compound & symmetry & method & computed 1L band gap [eV] \\
\hline
trigonal CdI$_2$ & #164 & HSE06 & 3.44 \\
Ge4Se9 & Pca21 & HSE06 & 2.74 \\
orthorhombic P$_2$O$_5$ & #62 & HSE06 & 7.51 \\
triclinic AgHgI$_2$ & #2 & HSE06 & 2.67 \\